Compound, Symmetry, Case, Theory, Electron effective mass [electron masses], expt.
ZrSi2GeO8, "P-1, triclinic", at 12 GPa, r2SCAN meta-GGA, 0.78, -
copper manganese oxide CuMnO2, "P-1, triclinic", +2.4% biaxial strain in the (100) plane, TPSS, 0.92, -
SiO2, "Cc, monoclinic", "-3.6% uniaxial strain along [010], other dimensions held", DFT (PBEsol), 0.55, "SiO2 (amorphous): electron mass = 0.5 m_e (film, tunnelling effective mass, thermally grown thin oxide, Fowler-Nordheim tunnelling)"
magnesium zinc oxide Mg7ZnO8, "P2/m, monoclinic", -, DFT (PBE), 0.34, -